Calculated properties

PET-OMat-S (machine-learned potential) run on Ga5NAs3Sb (space group R3m, rhombohedral) finished: formation energy = -0.10 eV per atom
PET-MAD-S 1.6+D3(BJ) (machine-learned potential) run on calcium lead fluoride (CaPbF6) (space group R-3, rhombohedral) finished: formation energy = -2.87 eV per atom
GGA-PBEsol run on MgLi2SiSe4 (space group I-42m, tetragonal) finished: formation energy = -0.94 eV per atom
r²SCAN run on Ta2VPd12 (space group I4/m) finished: formation energy = -0.34 eV per atom
r²SCAN run on Mg3LuSc2N3O3 (space group C2/m, monoclinic) finished: formation energy = -2.46 eV per atom
r2SCAN+rVV10 run on Sn4Hg4Te3Se5 (space group Cmm2, orthorhombic) finished: formation energy = -0.15 eV per atom
HSE run on H8P2ClF (space group F-43m) finished: formation energy = -0.33 eV per atom
r²SCAN run on SiSn (space group P63mc, hexagonal) finished: formation energy = 0.16 eV per atom
MACE-MPA-0 (machine-learned potential) run on C15 ZrFe2 finished: formation energy = -0.29 eV per atom [experimental value: formation enthalpy -0.26 eV/atom]
SevenNet-0 (machine-learned potential) run on Co-Rh compound Co8Rh3 (space group C2/m, monoclinic) finished: formation energy = 0.01 eV per atom
SCAN+rVV10 run on titanium tin platinum sulfide (TiSn2PtS8) (space group Cm, monoclinic) (remark: doubtful: it includes the strain energy of another functional's geometry) finished: formation energy = -0.76 eV per atom
MACE-MPA-0 (machine-learned potential) run on SrZrO3 (space group R-3c) finished: formation energy = -3.40 eV per atom [experimental value: SrZrO3 (Pnma): formation enthalpy -1767.3 kJ/mol (298 K)]
RPA@r2SCAN run on Cr-Rh compound CrRh3 (space group Pmmn, orthorhombic) (remark: doubtful: it includes the strain energy of another functional's geometry) finished: formation energy = -0.15 eV per atom
r²SCAN run on ReSTe (space group Cm, monoclinic) (remark: doubtful: it includes the strain energy of another functional's geometry) finished: formation energy = -0.19 eV per atom
MS-B86bl run on Hf-Pt-Ga compound Hf4PtGa (space group I422, tetragonal) (remark: doubtful: it includes the strain energy of another functional's geometry) finished: formation energy = -0.60 eV per atom
GGA-PBEsol run on SrPdS (space group I41md) finished: formation energy = -1.26 eV per atom